| compound | symmetry | functional | shortest interatomic distance [Å] |
|---|---|---|---|
| CoPdSi2 | P21 | DFT (PBE) | 2.364 |
| Al2Cu | C2/m | DFT (PBE) | 2.637 |
| IrCu5Al4 | C2/m | DFT (PBEsol) | 2.398 |
| baddeleyite-type titanium(IV) oxide | - | DFT (PBE) | 1.871 |